Simulation summary

ZrTiPd14 (P4/mmm) by DFT (r2SCAN) -> plasma frequency 3.96 eV, rms Fermi velocity 3.20 ×10⁵ m/s, resistivity times mean free path 12.2 ×10⁻¹⁶ Ω m², lowest plasma frequency 3.48 eV, highest plasma frequency 4.17 eV, resistivity times mean free path along best axis 11.4 ×10⁻¹⁶ Ω m²
Nb6MoZn (I4/mmm) by DFT (r2SCAN) -> interband ε2 (0.5 eV) 119, interband ε2 (0.75 eV) 70, interband ε2 (1 eV) 55, interband ε2 (1.25 eV) 46, interband ε2 (1.5 eV) 39, interband ε2 (2 eV) 30
Na2MgPb (P63/mmc) by DFT (r2SCAN) -> absorption of a small sphere in water (400 to 700 nm) 15 μm²/μm³, absorption of a small sphere in water (700 to 1350 nm) 2.5 μm²/μm³
La2IrPt (P21/m) by DFT (r2SCAN) -> volume 24.6 Å³/atom
MnV₄O₁₂ (C2, #5) by r2SCAN+U -> hole mass (at 18° from the normal to the bc plane) 11 m_e
NiGeTe₄ (P2/m, #10) by r2SCAN+rVV10 -> reflectance (450 nm) 47 %, reflectance (550 nm) 50 %, reflectance (633 nm) 57 %, reflectance (650 nm) 58 %
Ba₂AsN₂ (C2/m, #12) by r2SCAN+rVV10 -> nearest neighbours (N–N) 1.18 Å, nearest neighbours (Ba–N) 2.95 Å, nearest neighbours (Ba–As) 3.23 Å
Mg₄RhAg₂ (R-3m, #166) by DFT (r2SCAN) -> bulk modulus 68 GPa
Fe₃ZnC (R-3m, #166) by DFT (r2SCAN) -> states at the Fermi level per eV per atom of its element (Fe 3d) 0.48, states at the Fermi level per eV per atom of its element (Zn 3d) 0.008, states at the Fermi level per eV per atom of its element (C 2p) 0.054
Rb2SnTe3O12 (R-3m) by DFT (r2SCAN) -> electrons per atom (filled shells, Rb 4p) 6.0, band centre from the valence band top (filled shells, Rb 4p) -8.34 eV, electrons per atom (filled shells, Sn 5s) 0.6, band centre from the valence band top (filled shells, Sn 5s) -6.74 eV, electrons per atom (filled shells, Sn 5p) 0.9, band centre from the valence band top (filled shells, Sn 5p) -4.23 eV
La3Pt8In (R3m) by DFT (r2SCAN) -> absorption of a small sphere in water (400 to 700 nm) 12 μm²/μm³, absorption of a small sphere in water (700 to 1350 nm) 4.9 μm²/μm³
Mn5CrO8 (C2/m) by r2SCAN+U -> elastic constant (C11) 236 GPa, elastic constant (C12) 117 GPa, elastic constant (C13) 117 GPa, elastic constant (C22) 277 GPa, elastic constant (C23) 106 GPa, elastic constant (C33) 256 GPa
K3BS3O12 (Ibca) by DFT (r2SCAN) -> electron density of states mass 0.61 m_e, effective density of conduction states at 300 K 1.2e+19 per cm³, distance to the next conduction band 0.70 eV, hole density of states mass 26 m_e, effective density of valence states at 300 K 3.3e+21 per cm³, distance to the next valence band 0.00 eV
BaSr₆Ca₈ (R-3, #148) by DFT (r2SCAN) -> mean Bader basin volume (Ba) 48.8 Å³, mean Bader basin volume (Sr) 44.4 Å³, mean Bader basin volume (Ca) 46.8 Å³
LaScIrO6 (P-31c) by DFT (r2SCAN) -> field gradient Vzz (La) -7.39 ×10²¹ V/m², field gradient's asymmetry (La) 0.06, quadrupole coupling size (La) 36.8 MHz, highest NQR line (La) 7.88 MHz, field gradient Vzz (Sc) 1.65 ×10²¹ V/m², field gradient's asymmetry (Sc) 0.08
Eu2PdH4 (Pnma) by DFT (r2SCAN) -> mean Bader basin volume (Eu) 20.3 Å³, mean Bader basin volume (Pd) 21.7 Å³, mean Bader basin volume (H) 8.2 Å³
C₂H₆BaN₈O₄ (C2/c, #15) by r2SCAN+rVV10 -> gap slope with pressure -40.4 meV/GPa, computed gap slope with log volume 1.46 eV, computed least direct gap slope with log volume 1.57 eV, hydrostatic bulk modulus 36.1 GPa
MgZr2Ir3 (P4/mmm) by DFT (r2SCAN) -> field gradient Vzz (Mg) -0.38 ×10²¹ V/m², field gradient's asymmetry (Mg) 0.00, quadrupole coupling size (Mg) 1.84 MHz, highest NQR line (Mg) 0.552 MHz, field gradient Vzz (Zr) -0.81 ×10²¹ V/m², field gradient's asymmetry (Zr) 0.00
YNiPdGe₂ (I-4m2, #119) by DFT (r2SCAN) -> colour CIELAB (L*) 70, colour CIELAB (a*) 1, colour CIELAB (b*) -4, colour CIELAB (C*) 4
ZnTiMo(PO₄)₃ (R3c, #161) by r2SCAN+U -> field gradient Vzz (Zn) -1.97 ×10²¹ V/m², field gradient's asymmetry (Zn) 0.00, quadrupole coupling size (Zn) 5.80 MHz, highest NQR line (Zn) 1.74 MHz, field gradient Vzz (Ti) 0.184 ×10²¹ V/m², field gradient's asymmetry (Ti) 0.00
Y₂ScMgN (P4/mmm, #123) by DFT (r2SCAN) -> interband ε2 (0.5 eV) 18, interband ε2 (0.75 eV) 19, interband ε2 (1 eV) 19, interband ε2 (1.25 eV) 18, interband ε2 (1.5 eV) 14, interband ε2 (2 eV) 15
Cs₂ZrP₂ (Ibam, #72) by r2SCAN+rVV10 -> distance to the next valence band 0.54 eV
Y₅ScSe₆ (C2/m, #12) by DFT (r2SCAN) -> states at the Fermi level 0.52 per eV per atom
Ca₆ZnGa (I4/mmm, #139) by DFT (r2SCAN) -> computed band gap 0.00 eV